{"compound": "Ge5HfN8", "space_group": "R-3m", "method": "PBEsol", "calculated density [g cm⁻³]": 7.282, "⟨dNN⟩ [Å]": 1.949, "a-axis lattice constant [Å]": 5.955, "cell length c [Å]": 14.56, "average distance from the Hf site to its 6 nearest neighbors [Å]": 2.121}
{"compound": "fcc Fe", "experiment": "ordered moment = 0.7 μB (γ (fcc), for Fe, approximate, metastable γ-Fe at low temperature)", "method": "WC", "remark": "not the ground state", "near-Fermi-level density of states (DOS, window half-width ≈ 0.2 eV) [states/eV per atom]": 1.781, "mean carrier speed at the Fermi energy [10⁵ m/s]": 3.481, "maximum site-projected spin moment [μ_B]": 0.000}
{"compound": "TlRhEu", "space_group": "Pnma", "method": "PBE+U", "net magnetic moment μ [Bohr magnetons per atom]": 2.35}
{"compound": "AlRuLa2O6", "space_group": "R-3", "method": "r2SCAN", "remark": "doubtful: it includes the strain energy of another functional's geometry", "enthalpy of formation [eV atom⁻¹]": -3.03}
{"compound": "Hf4C3N", "space_group": "Pm-3m", "system": "under biaxial strain of +2.4% in the (001) plane", "method": "PBEsol", "near-Fermi-level density of states (DOS, window half-width ≈ 0.2 eV) [states/eV per atom]": 0.184}
{"compound": "Sn2Mn3O9", "space_group": "Cc", "method": "PBE+U", "net magnetic moment μ [Bohr magnetons per atom]": 0.64}
{"compound": "Pt3Se4Te2", "space_group": "P3m1", "method": "PBE+D3(BJ)", "near-Fermi-level density of states (DOS, window half-width ≈ 0.2 eV) [states/eV per atom]": 0.316}
{"compound": "WSnCu2O6", "space_group": "R-3", "method": "PBEsol", "enthalpy of formation [eV atom⁻¹]": -1.42}
{"compound": "Ca5As3H", "space_group": "P63/mcm", "system": "under biaxial strain of -2% in the (0001) plane", "method": "GLLB-SC", "theoretical bandgap energy [eV]": 1.48}
{"compound": "GaAsSe2Te", "system": "2D slab", "method": "RPBE", "remark": "doubtful", "E_vac − E_CBM [eV]": 4.73}
{"compound": "Al3Pt2", "space_group": "P-3m1", "method": "WC", "near-Fermi-level density of states (DOS, window half-width ≈ 0.2 eV) [states/eV per atom]": 0.175}
{"compound": "RbLaHfZrO6", "space_group": "Cm", "system": "+4.5% shear strain between [010] and [001]", "method": "SevenNet-l3i5 (machine-learned potential)", "E_strain [meV/atom]": 6.090, "τ [GPa]": 3.087}